Simulation summary

Compound, Symmetry, Functional, Remark, ΔE_mix vs. Cm Hf₃S₂Se₃Te and Cm V₃S₂Se₃Te [meV/atom]
Hf2VS2Se3Te, Cm, LDA, doubtful: it includes the strain energy of another functional's geometry, 37.91